formula, space group, case, theory, remark, result, measured
TlMoOCl4, "C2, monoclinic", +1% uniaxial strain along [001], r2SCAN+rVV10, -, net spin moment 0.1 μ_B/atom, -
ordered Cd0.2Hg0.8Se, "I-4, tetragonal", -, Stillinger-Weber (force field), -, G_VRH 20.95 GPa; aggregate Young's modulus Y (VRH) 55.41 GPa; C11 76.51 GPa; C12 38.12 GPa; C13 41.33 GPa; C33 73.31 GPa, -
NbGe2, "Pnma, orthorhombic", -, HSE, -, formation energy from the elements -0.3 eV per atom, "NbGe2 (hexagonal, P6222): formation enthalpy = -87.1 kJ/mol (298 K, derived from disproportionation temperature and thermodynamic data)"
RuW2Ta3, "Cmmm, orthorhombic", -, GGA-PBEsol, -, electronic DOS in a window of about ±0.4 eV centered on the Fermi energy 0.509 states/eV per atom, -
C4Br4S3, "P-1, triclinic", at 2 GPa, rVV10, -, cell volume per atom 20 Å³/atom, -
PbTm3B, "Pm-3m, cubic", -, GGA-PBEsol, -, electronic DOS in a window of about ±0.2 eV centered on the Fermi energy 4.993 states/eV per atom; spin polarisation near the Fermi level -84.63 %; maximum site-projected spin moment 1.450 Bohr magnetons, -
NiRh6Co, "I4/mmm, tetragonal", -, HSE, doubtful: it includes the strain energy of another functional's geometry, formation energy from the elements 0.0 eV per atom, -
Al3NiFe2, "P4/mmm, tetragonal", -, MACE-MPA-0 (machine-learned potential), -, cell volume per atom 12 Å³/atom, -
Ru5Co2Fe, "Cmmm, orthorhombic", on the lattice of FeCo2Ni5, HISS, -, computed energy gap 0.0 eV, -
fcc Ar, "Fm-3m, cubic", -, GLLB-SC, -, computed energy gap 15.4 eV, band gap = 14.2 eV (fcc)
InAl2As3, "Cmc2_1, orthorhombic", -1.5% uniaxial strain along [001], HSE, -, longest In bond length in the first coordination shell 2.637 Å; mean transverse strain ε_trans 0.308 %, -
SrSbAsO6, P-31m, -, OFR2, -, formation energy from the elements -1.9 eV per atom, -
InAsO4, "C222_1, orthorhombic", -, DFT-LDA, -, formation energy from the elements -1.5 eV per atom, InAsO4 (phase not stated): formation enthalpy = -233.8 kcal/mol (298 K)
HfTi3CN3, "P4/mmm, tetragonal", -, PET-OMat-S (machine-learned potential), -, C44 142.2 GPa; ν_VRH 0.235; polycrystalline longitudinal sound velocity 7.899 km s⁻¹; polycrystalline shear wave velocity 4.651 km s⁻¹; elastic Debye temperature θ_D 703.2 K, -
Ir2RuZr, "P4/mmm, tetragonal", -, MACE-MPA-0 (machine-learned potential), -, lowest optical-branch frequency at the BZ center (negative for an imaginary mode) 72.58 1/cm, -
Cu2PbS2Te, Imm2, -, MACE-MPA-0 (machine-learned potential), doubtful: it relaxed to a cell whose proportions differ from the given one's by over 8%, cell volume per atom 24 Å³/atom, -
TaMn2In, P4/mmm, spins alternating (100) planes, GGA-PBEsol, -, electronic DOS in a window of about ±0.4 eV centered on the Fermi energy 0.999 states/eV per atom; maximum site-projected spin moment 1.225 Bohr magnetons; total energy relative to the ferromagnetically initialized calculation 58.05 meV per Mn atom, -
PtNiSi2, "Pmc2_1, orthorhombic", on the lattice of IrPtSi2, GGA-PBEsol, -, computed energy gap 0.0 eV, -
Cu3FePdNi3, P4mm, -, SevenNet-l3i5 (machine-learned potential), -, C44 90.71 GPa; ν_VRH 0.350; polycrystalline longitudinal sound velocity 4.619 km s⁻¹; polycrystalline shear wave velocity 2.221 km s⁻¹; elastic Debye temperature θ_D 325.6 K, -
Ru2FeAl, Fm-3m, spins up-up-down-down, DFT-LDA, -, maximum site-projected spin moment 2.334 Bohr magnetons, -
BiInSb2S3Te3, "Cm, monoclinic", Cm order with 67% unlike pairs, SevenNet-0+D3(BJ) (machine-learned potential), -, configurational energy (Pm ordering taken as zero) -0.505 meV/atom, -
Ga3In3PSb5, "Pmm2, orthorhombic", -1.2% biaxial strain in the (001) plane, r²SCAN, doubtful, strain energy -4.792 meV/atom, -
SnLi2GeO4, "Cm, monoclinic", -, r²SCAN, doubtful, conduction-band effective mass 0.65 m_0, -
TiZr2S2Se4, "P3m1, trigonal", +2% biaxial strain in the (0001) plane, HSEsol, -, computed E_g^dir 0.910 eV, -